Calculations on In solute substituting for W at the screw dislocation with Burgers vector 1/2⟨111⟩ in W (space group Im-3m, no. 229) (slip vector 1/2⟨111⟩, line sense along ⟨111⟩, one defect per 8.2 Å of dislocation length) with DFT (PBEsol) yield a nearest-neighbor distance of In at the dislocation core of 2.72 Å, a Löwdin charge on In at the dislocation core of -0.76 e, a lowest-energy site to core center distance of 1.5 Å and an excess Voronoi volume of its most stable site in the clean dislocation core of 3.4 %.
With r2SCAN meta-GGA, we obtain for a single In impurity atom in low-density glassy SiO2 (charge state +2, averaged over the lowest-energy site in each cell) (remark: this method missed its lab check; the glass is a bond-switching model) a separation of the indium atom from its closest neighbor of 2.25 Å.